DFT results

Within LAK on r²SCAN geometries, a Ga atom (bonded to 4 O; 3.91 Å from the defect) at interstitial H (charge -1; as H on metal; nearest metals Zn at 1.6 Å, Zn at 1.8 Å, In at 2.7 Å, In at 2.7 Å and Zn at 3.2 Å) in amorphous InGaZnO4 (remark: such values missed their lab check; a learned potential made the glass; usually not the lowest form at this charge; includes a lasting rearrangement of the glass) is found to have a ⁷¹Ga NMR quadrupolar coupling parameter C_Q of 14.0 MHz.
Substitutional Cu on the Si site in 4H-silicon carbide (No. 186) (h configuration on the Si sublattice, M(q = -2) = 1 μ_B, M(q = -3) = 0 μ_B) was studied in r2SCAN meta-GGA (remark: such barriers missed their lab check, and real ones can be far lower), where its classical thermal barrier for electron capture from the 1D configuration-coordinate model, starting charge state -2 equals 0.00 eV and its Eb (Marcus), electron capture, q = -2 equals 0.00 eV.
the aqueous equilibrium [SiO(OH)3]⁻ + C6H5NO2 ⇌ [Si(C6H4NO2)(OH)4]⁻ (ligand, in any protonation state: picolinate) was studied in r²SCAN-D4/SMD//B3LYP-D4 with no outer waters (remark: not checked against measurements, and ωB97M-V/SMD's mean absolute error on binding constants is 8.1 log units), where its log10(Keq) at T = 25 °C equals -2.4.
Within r²SCAN+rVV10, the ligand transfer O* + Hacac → O-H* + acac*, which hands acac to a top Mo atom (originally bonded to 6 O) on bare α-MoO3(010) (1.29 nm² cell) (remark: the slab may be too thin) is found to have a Bader charge of the reacting Mo atom in the activated complex of 2.82 e and a Bader charge of the reacting H atom in the activated complex of 0.64 e.